Computed values

We ran DFT-LDA on CoPdAg<sub>2</sub>In (space group P3m1, No. 156) (+2.4% biaxial strain parallel to (0001), zero out-of-plane strain) and found that its magnetization M is 0.4 μB per atom.